Calculated properties

Calculations on a chromium interstitial (Cr$_{\mathrm{i}}$) in α-GeSe (Pnma, No. 62) with DD-RSH-CAM yield a d$_{NN}$(Cr–Ge) at q = +2 of 2.51 angstrom, a d$_{NN}$(Cr–Se) at q = +1 of 2.53 angstrom and a d$_{NN}$(Cr–Se) at q = 0 of 2.41 angstrom.